Computed values

r²SCAN run on β-trisilicon tetranitride, complex formed by a P-on-Si substitution and a C-on-Si substitution, charge state +1 finished: net Bader charge of one nitrogen atom located 1.2 Å from the centre of the defect = -2.13 e, net Bader charge of one nitrogen atom located 1.8 Å from the centre of the defect = -1.85 e, N Bader charge averaged over 2 atoms of the type with the lower signed value among 2 types 2.5 Å from the defect center = -2.24 e, N Bader charge averaged over 2 atoms of the type with the higher signed value among 2 types 2.5 Å from the defect center = -1.81 e, Si Bader charge averaged over 2 atoms located 3.0 Å from the center of the defect = 3.08 e, Si Bader charge averaged over 2 atoms located 3.1 Å from the center of the defect = 3.07 e
r2SCAN on r2SCAN+rVV10 geometries run on Ru(0001), with a full layer of H in fcc hollows, N atom (in C9H24NO3Si, which has no bond to the surface; bonded to 3 H and C; donating an H bond to O) of reacted (3-aminopropyl)triethoxysilane (turned into C9H24NO3Si (with H from the slab, with no bond to the surface)), coverage 0.63 per nm² (remark: other products may be lower; a charge-transfer final state, so the main line may lie higher) finished: Bader charge on N in the core-hole state, including the charge of the hole = -1.37 e, gain in QTAIM electron population of the adsorbate due to the core hole (exaggerates the charge transfer) = 0.46
r2SCAN on r2SCAN+rVV10 geometries run on bare NiAl(110), N atom (bonded to 2 N, and to Ni of the surface) of intact adsorbed benzotriazole, coverage 1.08 per nm² finished: ground-state partial charge on N from Bader analysis = -0.19 e, Bader charge on N in the core-hole state, including the charge of the hole = -0.53 e, gain in QTAIM electron population of the adsorbate due to the core hole (exaggerates the charge transfer) = 1.11
r2SCAN on r2SCAN+rVV10 geometries run on pristine Mo(110), N atom (in C6H18HfN3; bonded to 2 C and Hf) of the adsorbed product of the step Hf(NMe2)4 → Hf(NMe2)3* + NMe2*, adsorbed at an areal density of 0.89/nm² (remark: the product may have lower forms; the hole is probably overscreened in this small cell; a charge-transfer final state, so the main line may lie higher) finished: Bader charge on N in the core-hole state, including the charge of the hole = -1.19 e, gain in QTAIM electron population of the adsorbate due to the core hole (exaggerates the charge transfer) = 0.78
r2SCAN on r2SCAN+rVV10 geometries run on NH2-terminated α-cristobalite SiO2(101) (4.9 NH2/nm²), surface N atom (bonded to H and Si, and to Hf of the adsorbate; accepting an H bond from N; level with the adsorbate-free surface's top heavy atom) beside the adsorbed product of the step N-H* + Hf(NEtMe)4 → N-Hf(NEtMe)3* + HNEtMe, adsorbed at an areal density of 0.61/nm² (remark: one of several forms of this termination; the surface is metastable, as it has a lower form; the product may have lower forms) finished: ground-state partial charge on N from Bader analysis = -1.80 e, Bader charge on N in the core-hole state, including the charge of the hole = -1.44 e
r2SCAN on r2SCAN+rVV10 geometries run on pristine W(110), N atom (bonded to 2 C and Hf, and to W of the surface; one of 3 alike) of intact adsorbed Hf(NMe2)4, adsorbed at an areal density of 0.88/nm² (remark: at best metastable, as a reacted form is lower) finished: ground-state partial charge on N from Bader analysis = -1.30 e, Bader charge on N in the core-hole state, including the charge of the hole = -1.22 e, gain in QTAIM electron population of the adsorbate due to the core hole (exaggerates the charge transfer) = 0.57, full span of initial-state N 1s XPS shifts within the set of like atoms (highest − lowest) = 0.22 eV
r²SCAN run on Si2N2O (space group Cmc21), Al on Si's site next to interstitial H, charge 0, atom: N with 1 H at 1.03 Å, 2 Si at 1.78 to 1.79 Å and 1 Al at 1.96 Å, 1.0 Å from the defect finished: ground-state q_Bader(N) = -2.04 e, N Bader charge variation ΔQ with respect to the perfect lattice = 0.27 e
r2SCAN on r2SCAN+rVV10 geometries run on hydroxylated α-Al2O3(0001) termination with 15.3 μ-OH/nm², N atom (bonded to H, and to O of the surface; accepting 2 H bonds from O) of intact adsorbed NH, adsorbed at an areal density of 0.73/nm² (remark: at best metastable, as a reacted form is lower; less sure, as electrons probably drifted into a level that the hole pulls down) finished: Bader charge on N in the core-hole state, including the charge of the hole = -0.64 e, gain in QTAIM electron population of the adsorbate due to the core hole (exaggerates the charge transfer) = 0.59
r2SCAN on r2SCAN+rVV10 geometries run on GaN(10-10), with one F on each top Ga and one H on each top N, surface N atom (bonded to 4 Ga; 2.5 Å below the surface's top heavy atom; one of 6 alike) finished: ground-state partial charge on N from Bader analysis = -1.61 e, Bader charge on N in the core-hole state, including the charge of the hole = -1.34 e
r2SCAN on r2SCAN+rVV10 geometries run on hydroxylated monoclinic HfO2 (-111) facet with 2.3 terminal OH and 2.3 μ-OH groups per nm², N atom (bonded to 2 C and Hf, and to Hf of the surface; one of 2 alike) of intact adsorbed Hf(NMe2)4, adsorbed at an areal density of 0.76/nm² (remark: at best metastable, as a reacted form is lower) finished: ground-state partial charge on N from Bader analysis = -1.27 e, Bader charge on N in the core-hole state, including the charge of the hole = -1.20 e, gain in QTAIM electron population of the adsorbate due to the core hole (exaggerates the charge transfer) = 0.21, full span of initial-state N 1s XPS shifts within the set of like atoms (highest − lowest) = 0.10 eV
r2SCAN on r2SCAN+rVV10 geometries run on pristine TiN(100), N atom (in C3H8N; bonded to 2 C, and to Ti of the surface) of the adsorbed product of the step Hf(NEtMe)4 → Hf(NEtMe)3* + NEtMe*, adsorbed at an areal density of 0.86/nm² (remark: the product may have lower forms; the hole is probably overscreened in this small cell) finished: Bader charge on N in the core-hole state, including the charge of the hole = -1.19 e, gain in QTAIM electron population of the adsorbate due to the core hole (exaggerates the charge transfer) = 0.56
r2SCAN on r2SCAN+rVV10 geometries run on pristine Ir(111), N atom (in C2H6N; bonded to 2 C, and to Ir of the surface) of reacted Sn(NMe2)4 (split into C6H18N3Sn (on Ir) and C2H6N (on Ir)), adsorbed at an areal density of 0.98/nm² (remark: other products may be lower) finished: ground-state partial charge on N from Bader analysis = -1.05 e, Bader charge on N in the core-hole state, including the charge of the hole = -1.11 e, gain in QTAIM electron population of the adsorbate due to the core hole (exaggerates the charge transfer) = 0.82
r2SCAN on r2SCAN+rVV10 geometries run on NH2- and H-passivated Si(100)-2×1 (one of each per dimer, NH2 lining one side of the row and H the other), surface N atom (bonded to 2 H and Si, and to Mo of the adsorbate; 0.1 Å below the adsorbate-free surface's top heavy atom; N-Si 1.77 Å, N-adsorbate Mo 2.59 Å) beside intact adsorbed MoO2Cl2, adsorbed at an areal density of 0.85/nm² (remark: at best metastable, as a reacted form is lower) finished: ground-state partial charge on N from Bader analysis = -1.61 e, Bader charge on N in the core-hole state, including the charge of the hole = -1.45 e
r2SCAN on r2SCAN+rVV10 geometries run on amorphous InGaZnO4 with 6.9 OH groups/nm², N atom (bonded to 2 C and Si, and to Ga of the surface) of intact adsorbed SiH3(NMe2), adsorbed at an areal density of 0.86/nm² (remark: one small patch, and a learned potential made the glass; the surface is metastable, as it has a lower form; partly dissociated, with a bond stretched by over 18%) finished: ground-state partial charge on N from Bader analysis = -1.36 e, Bader charge on N in the core-hole state, including the charge of the hole = -1.25 e, gain in QTAIM electron population of the adsorbate due to the core hole (exaggerates the charge transfer) = 0.25
r²SCAN run on w-aluminium nitride, Tc-on-Al substitution, charge state 0 finished: N Bader charge averaged over 3 atoms located 2.0 Å from the center of the defect = -2.08 e, net Bader charge of one nitrogen atom located 2.2 Å from the centre of the defect = -2.16 e, net Bader charge of one nitrogen atom located 2.6 Å from the centre of the defect = -2.36 e, Al Bader charge averaged over 3 atoms located 2.8 Å from the center of the defect = 2.40 e, Al Bader charge averaged over 6 atoms located 3.2 Å from the center of the defect = 2.40 e, Al Bader charge averaged over 3 atoms located 3.3 Å from the center of the defect = 2.40 e
r²SCAN run on titanium disilicide (space group Fddd), nitrogen trapped by the titanium vacancy, N coordinated by 2 Si finished: net Bader charge of nitrogen = -2.08 e, Bader atomic volume of nitrogen = 14.1 Å³